Simulation summary

r²SCAN+rVV10 with HSE06 band edges gives a Sb<sub>Te</sub> center in Te (space group R-3) (in the growth that favours it most) (remark: further charges may be stable) an E<sub>f</sub>(q = -1, E<sub>F</sub> = E<sub>VBM</sub>) of 0.77 eV. r²SCAN with HSE06 band edges gives Ni on W's site in Na3Ag3W2O6F6 (space group R-3) (in equilibrium with the phases into which the crystal would decompose) an E<sub>f</sub>(q = -4, E<sub>F</sub> = E<sub>VBM</sub>) of 13.66 eV.